Simulation summary

When the Si-Cu pair (Si_Hf–Cu_i) in monoclinic HfO2 (space group P2_1/c) (charge +2, spin 1/2, about C1 symmetry, nucleus: O with 1 Cu at 1.92 Å and 3 Hf at 2.13 to 2.17 Å, 1.92 Å from the atom with the most spin) is calculated with r²SCAN on HSE06 geometries, the nuclear quadrupole coupling constant of ¹⁷O is -3.07 MHz and the N↑ − N↓ in the atom's Voronoi cell is 0.084 electrons.